DFT results

1. gas-phase ion-pair formation e⁻ + Ti(OMe)3(SMe) → Ti(OMe)3⁺ + SMe⁻ + e⁻: r2SCAN-D4//ωB97X-D3(BJ) (remark: not checked against measurements) thermochemical threshold energy at 0 K 7.76 eV
2. gas-phase dissociative ionization e⁻ + 1,4-C6H4(NH2)2 → C6H6N⁺ (SMILES Nc1cc[c]cc1) + NH2 + 2 e⁻, parent molecule: 1,4-diaminobenzene: ωB97M-V//ωB97X-D3(BJ) thermochemical threshold energy at 0 K 12.00 eV
3. F⁺ fragment ion production via e⁻ + MoF2Cl → MoFCl + F⁺ + 2e⁻ in the gas phase: PBE0-D3(BJ)//ωB97X-D3(BJ) (remark: not checked against measurements) thermochemical threshold energy at 0 K 22.66 eV
4. the gas-phase dissociative electron attachment e⁻ + SiCl3(NSi2H6) → SiCl2(NSi2H6)⁻ + Cl: PBE0-D3(BJ)//ωB97X-D3(BJ) (remark: not checked against measurements) thermochemical threshold energy at 0 K 2.15 eV
5. electron-attachment-induced fragmentation of vapor-phase ScHCl2 into ScHCl⁻ and neutral Cl: B2GP-PLYP-D3(BJ)//ωB97X-D3(BJ) (remark: not checked against measurements) thermochemical threshold energy at 0 K 4.32 eV
6. gas-phase ion-pair formation e⁻ + SnMe3(CF3) → SnMe3⁺ + CF3⁻ + e⁻: ωB97M-V//ωB97X-D3(BJ) (remark: not checked against measurements) thermochemical threshold energy at 0 K 7.59 eV
7. H⁺ fragment ion production via e⁻ + RuH2(PF3)3 → RuH(PF3)3 + H⁺ + 2e⁻ in the gas phase: r2SCAN-D4//ωB97X-D3(BJ) (remark: not checked against measurements) thermochemical threshold energy at 0 K 16.63 eV
8. O⁺ fragment ion production via e⁻ + NiOBr → NiBr + O⁺ + 2e⁻ in the gas phase: r2SCAN-D4//ωB97X-D3(BJ) (remark: not checked against measurements; the double hybrid and the other functionals disagree) thermochemical threshold energy at 0 K 17.87 eV
9. gas-phase reaction e + ReO2(OH) → OH⁺ + ReO2 + 2e: PBE0-D3(BJ)//ωB97X-D3(BJ) (remark: not checked against measurements) thermochemical threshold energy at 0 K 18.01 eV
10. gas-phase dissociative electron attachment e⁻ + Zr(NH2)2(NMe2)2 → Zr(NH2)(NMe2)2 + NH2⁻: r2SCAN-D4//ωB97X-D3(BJ) (remark: not checked against measurements) thermochemical threshold energy at 0 K 3.48 eV
11. gas-phase dissociative ionization e⁻ + LaMe2 → LaMe + CH3⁺ + 2 e⁻: PBE0-D3(BJ)//ωB97X-D3(BJ) (remark: not checked against measurements) thermochemical threshold energy at 0 K 12.54 eV
12. the gas-phase dissociative ionization e⁻ + SeMe(SH) → Se(SH) + CH3⁺ + 2 e⁻: r2SCAN-D4//ωB97X-D3(BJ) (remark: not checked against measurements) thermochemical threshold energy at 0 K 12.29 eV
13. reaction TiFCl3(g) + e⁻ → TiFCl2⁺(g) + Cl(g) + 2e⁻: B2GP-PLYP-D3(BJ)//ωB97X-D3(BJ) (remark: not checked against measurements) thermochemical threshold energy at 0 K 12.97 eV
14. the gas-phase dissociative electron attachment e⁻ + Rh(O2CH)2 → Rh(O2CH)⁻ + O2CH: ωB97M-V//ωB97X-D3(BJ) (remark: not checked against measurements; a ground state's spin is unsure) thermochemical threshold energy at 0 K 3.04 eV
15. electron-attachment-induced fragmentation of vapor-phase ZrHF3 into ZrF3⁻ and neutral H: CCSD(T)//ωB97X-D3(BJ) (remark: not checked against measurements) thermochemical threshold energy at 0 K 2.03 eV
16. gas-phase ion-pair formation e⁻ + GaMe(NiPr2) → Ga(NiPr2)⁺ + CH3⁻ + e⁻: PBE0-D3(BJ)//ωB97X-D3(BJ) (remark: not checked against measurements) thermochemical threshold energy at 0 K 8.11 eV
17. gas-phase electron-impact dissociative ionization e + In(O2CH)3 → In(O2CH)2⁺ + O2CH + 2e: r2SCAN-D4//ωB97X-D3(BJ) (remark: not checked against measurements) thermochemical threshold energy at 0 K 11.41 eV
18. the gas-phase dissociative electron attachment e⁻ + TiF(NMe2) → Ti(NMe2)⁻ + F: PBE0-D3(BJ)//ωB97X-D3(BJ) (remark: not checked against measurements) thermochemical threshold energy at 0 K 5.81 eV
19. electron-attachment-induced fragmentation of vapor-phase GeCl(OH) into Ge(OH)⁻ and neutral Cl: B2GP-PLYP-D3(BJ)//ωB97X-D3(BJ) (remark: not checked against measurements) thermochemical threshold energy at 0 K 3.71 eV
20. Cl⁺ fragment ion production via e⁻ + HfCl4 → HfCl3 + Cl⁺ + 2e⁻ in the gas phase: r2SCAN-D4//ωB97X-D3(BJ) (remark: not checked against measurements) thermochemical threshold energy at 0 K 18.27 eV
21. formation of the GaBr⁺/Cl⁻ ion pair in electron collisions with free GaClBr molecules: ωB97M-V//ωB97X-D3(BJ) (remark: not checked against measurements) thermochemical threshold energy at 0 K 8.05 eV
22. gas-phase dissociative electron attachment e⁻ + ZnMe(SH) → Zn(SH)⁻ + CH3: ωB97M-V//ωB97X-D3(BJ) (remark: not checked against measurements) thermochemical threshold energy at 0 K 1.40 eV
23. gas-phase dissociative electron attachment e⁻ + SiH3(iBu) → SiH3⁻ + iBu: B2GP-PLYP-D3(BJ)//ωB97X-D3(BJ) (remark: not checked against measurements) thermochemical threshold energy at 0 K 2.30 eV
24. gas-phase ion-pair formation e⁻ + InMe3(PH3) → InMe3⁻ + PH3⁺ + e⁻: PBE0-D3(BJ)//ωB97X-D3(BJ) (remark: not checked against measurements) thermochemical threshold energy at 0 K 9.81 eV
25. gas-phase dissociative ionization e⁻ + CoMe(CO)4 → CoMe(CO)3 + CO⁺ + 2 e⁻: ωB97M-V//ωB97X-D3(BJ) (remark: not checked against measurements; a ground state's spin is unsure) thermochemical threshold energy at 0 K 15.28 eV
26. reaction IrF2(g) + e⁻ → IrF(g) + F⁻(g): CCSD(T)//ωB97X-D3(BJ) (remark: not checked against measurements) thermochemical threshold energy at 0 K 1.53 eV
27. reaction RuO3F(g) + e⁻ → RuO3(g) + F⁻(g): PBE0-D3(BJ)//ωB97X-D3(BJ) (remark: not checked against measurements) thermochemical threshold energy at 0 K -0.13 eV
28. reaction SiClI3(g) + e⁻ → SiClI2(g) + I⁻(g): CCSD(T)//ωB97X-D3(BJ) (remark: not checked against measurements) thermochemical threshold energy at 0 K -0.10 eV
29. ionizing electron collision that splits a free ZrH molecule to give H + Zr⁺ + 2e: PBE0-D3(BJ)//ωB97X-D3(BJ) (remark: not checked against measurements; a ground state's spin is unsure; an atom's spin-orbit lowering may be too small) thermochemical threshold energy at 0 K 9.13 eV
30. the gas-phase ion-pair formation e⁻ + SnCl(OEt) → SnCl⁻ + OEt⁺ (rearranged) + e⁻: B2GP-PLYP-D3(BJ)//ωB97X-D3(BJ) (remark: not checked against measurements) thermochemical threshold energy at 0 K 8.51 eV
31. the gas-phase ion-pair formation e⁻ + AgCl(PMe3) → Ag(PMe3)⁺ + Cl⁻ + e⁻: B2GP-PLYP-D3(BJ)//ωB97X-D3(BJ) (remark: not checked against measurements) thermochemical threshold energy at 0 K 6.12 eV
32. gas-phase dissociative ionization e⁻ + AlCl2(NEtMe) → AlCl(NEtMe)⁺ (rearranged) + Cl + 2 e⁻: r2SCAN-D4//ωB97X-D3(BJ) (remark: not checked against measurements) thermochemical threshold energy at 0 K 11.66 eV